Compound  Space group  Theory  Result
rock-salt magnesium selenide  Fm$\bar{3}$m  the RPA on two polymorphs  RPA correction to the energy relative to the starting structure 0.0 meV per atom; E$_{RPA}$ − E$_{RPA}$(start) 0.0 meV per atom
VO(AsO4)  Pnma  the RPA on two polymorphs  RPA correction to the energy relative to the starting structure 0.0 meV per atom; E$_{RPA}$ − E$_{RPA}$(start) 0.0 meV per atom
SrZrO3  Pnma  the RPA on two polymorphs  RPA correction to the energy relative to the starting structure 0.0 meV per atom; E$_{RPA}$ − E$_{RPA}$(start) 0.0 meV per atom
orthorhombic Mg$_{3}$MoN$_{4}$  Pmn2$_{1}$  the RPA on two polymorphs  RPA correction to the energy relative to the starting structure 0.0 meV per atom; E$_{RPA}$ − E$_{RPA}$(start) 0.0 meV per atom; RPA lowering of the energy relative to the starting structure 0.0 meV per atom
monoclinic aluminium orthophosphate  P2$_{1}$  the RPA on two polymorphs  RPA correction to the energy relative to the starting structure 0.0 meV per atom; E$_{RPA}$ − E$_{RPA}$(start) 0.0 meV per atom
orthorhombic rubidium lead trichloride  Cmcm  the RPA on two polymorphs  RPA correction to the energy relative to the starting structure 0.0 meV per atom; E$_{RPA}$ − E$_{RPA}$(start) 0.0 meV per atom
coesite (silicon(IV) oxide)  C2/c  the RPA on two polymorphs  RPA correction to the energy relative to the starting structure 0.0 meV per atom; E$_{RPA}$ − E$_{RPA}$(start) 0.0 meV per atom; RPA lowering of the energy relative to the starting structure 0.0 meV per atom